Simulation summary

Compound & System & Functional & Remark & Switching barrier [meV per formula unit] & Energy of the reversed state relative to the start, with the dopants left in place [meV per formula unit] & Spontaneous polarization (half the charge switched along c) [μC/cm²] \\
\hline
polar orthorhombic ZrO$_{2}$ with Ti substituting for 6.25% of the cations & film orientation (111), biaxial strain +1%, one Zr$_{30}$Ti$_{2}$O$_{64}$ SQS, switching path: uniform, polar ↔ spacer layer swap & DFT (r2SCAN) & not checked against measurements & 27.6 & 0.0 & 44.6 \\